Simulation summary

Rh4As4Se3S (space group Cm, monoclinic); DFT (PBEsol); formation energy from the elements -0.60 eV atom⁻¹
LuMoN3 (space group Cmcm, orthorhombic); r2SCAN meta-GGA; formation energy from the elements -1.09 eV atom⁻¹
Be3Cd3Se2Te4 (space group P3m1, trigonal); r2SCAN meta-GGA; formation energy from the elements -0.45 eV atom⁻¹
Ga2AlAsSb2 (space group P3m1, trigonal); PET-OMat-S (machine-learned potential); formation energy from the elements -0.18 eV atom⁻¹
Ge2CN4 (space group Aea2, orthorhombic); r2SCAN meta-GGA; formation energy from the elements 0.00 eV atom⁻¹
NbWSe4 (space group Cm); rVV10; formation energy from the elements -0.54 eV atom⁻¹
Mg2ZnCd3O6 (space group P1, triclinic); DFT-LDA (remark: doubtful: it includes the strain energy of another functional's geometry); formation energy from the elements -1.86 eV atom⁻¹
Sc2NiAg (space group P4/mmm, tetragonal); DFT (PBEsol); formation energy from the elements -0.40 eV atom⁻¹
Ti2Al (space group P63/mmc, hexagonal); HSE06 hybrid DFT; formation energy from the elements -0.35 eV atom⁻¹
Nb4VC2N3 (space group P-6m2); DFT (PBEsol); formation energy from the elements -0.88 eV atom⁻¹
ZnHg5Se4Te2 (space group P3m1, trigonal); optPBE-vdW; formation energy from the elements -0.15 eV atom⁻¹
Y6P3TeSe2 (space group C2/m, monoclinic); r2SCAN meta-GGA; formation energy from the elements -1.97 eV atom⁻¹